Simulation summary

Sc3Au2Cu in P4/mmm by HSE12s -> density of states within about 0.2 eV of the Fermi energy 0.502 states/eV per atom
CuAgK2F6 in I4/mmm by r2SCAN+D3(BJ) -> density of states within about 0.4 eV of the Fermi energy 0.323 states/eV per atom
VTaO5 in Pmc21, neutral vanadium-on-Ta antisite defect, supercell of 28 atoms by HSE06 -> calculated widest gap in the density of states around E_F 2.665 eV, calculated occupied-unoccupied gap 2.665 eV
KH in Fm-3m, neutral missing K atom (v_K), potassium-rich, 32 atoms/cell by SevenNet-0+D3(BJ) (machine-learned potential) -> energy of formation 1.90 eV
IrSrGe2 in C2/c by HSE06 -> density of states within about 0.4 eV of the Fermi energy 0.376 states/eV per atom
AlWO4 (001) in P21/c, thickness t = 10.0 Å by HISS -> IP 4.77 eV
CdBr2, substitutional Zn impurity at the Cd site (Zn_Cd) in a sheet, 1 out of 12 by r2SCAN -> E_vac − E_CBM 3.63 eV
Cd4BeSSe4 (11-20) in R3m, thickness t = 8.2 Å by N12-SX -> calculated band-gap energy 2.53 eV